First-principles data

With DFT-r2SCAN, we obtain for tetragonal InNi₂Zr₂Sb (space group #122) a ratio of bulk modulus to shear modulus of 1.68, a P-wave velocity VP of 5.46 km/s, a sound velocity vT (shear mode) of 3.15 km/s, an average acoustic velocity of 3.49 km/s, a θ_Debye of 390 K and a κ_min of 0.92 W/m-K.
Calculations on tetragonal Ru₃CrNb₄ (space group #123) with DFT-r2SCAN (remark: metallic, and in good metals electrons carry most of the heat) yield a ratio of bulk modulus to shear modulus of 3.91, a P-wave velocity VP of 5.75 km/s, a sound velocity vT (shear mode) of 2.51 km/s, an average acoustic velocity of 2.83 km/s, a θ_Debye of 338 K and a κ_min of 0.96 W/m-K.
Calculations on rhombohedral LaKO₂ (space group #166) with DFT-r2SCAN yield a ratio of bulk modulus to shear modulus of 1.85, a P-wave velocity VP of 5.11 km/s, a sound velocity vT (shear mode) of 2.87 km/s, an average acoustic velocity of 3.19 km/s, a θ_Debye of 358 K and a κ_min of 0.86 W/m-K.
Calculations on monoclinic Ga₅Au₂Sr (space group #12) with DFT-r2SCAN (remark: metallic, and in good metals electrons carry most of the heat) yield a ratio of bulk modulus to shear modulus of 2.50, a P-wave velocity VP of 3.51 km/s, a sound velocity vT (shear mode) of 1.79 km/s, an average acoustic velocity of 2.01 km/s, a θ_Debye of 220 K and a κ_min of 0.53 W/m-K.
With DFT-r2SCAN, we obtain for RhPtBi2 (space group P-3m1) (remark: metallic, and in good metals electrons carry most of the heat) a ratio of bulk modulus to shear modulus of 3.25, a P-wave velocity VP of 3.54 km/s, a sound velocity vT (shear mode) of 1.66 km/s, an average acoustic velocity of 1.86 km/s, a θ_Debye of 198 K and a κ_min of 0.49 W/m-K.
Calculations on tetragonal Cu₂HfSc (space group #123) with DFT-r2SCAN (remark: metallic, and in good metals electrons carry most of the heat) yield a ratio of bulk modulus to shear modulus of 2.45, a P-wave velocity VP of 4.45 km/s, a sound velocity vT (shear mode) of 2.29 km/s, an average acoustic velocity of 2.56 km/s, a θ_Debye of 297 K and a κ_min of 0.76 W/m-K.
With DFT-r2SCAN, we obtain for hexagonal Cu₆YLa₂ (space group #191) (remark: metallic, and in good metals electrons carry most of the heat) a ratio of bulk modulus to shear modulus of 3.96, a P-wave velocity VP of 3.82 km/s, a sound velocity vT (shear mode) of 1.66 km/s, an average acoustic velocity of 1.87 km/s, a θ_Debye of 206 K and a κ_min of 0.54 W/m-K.
Calculations on tetragonal Ru₃NiY₄ (space group #139) with DFT-r2SCAN (remark: metallic, and in good metals electrons carry most of the heat) yield a ratio of bulk modulus to shear modulus of 2.23, a P-wave velocity VP of 4.77 km/s, a sound velocity vT (shear mode) of 2.53 km/s, an average acoustic velocity of 2.83 km/s, a θ_Debye of 313 K and a κ_min of 0.76 W/m-K.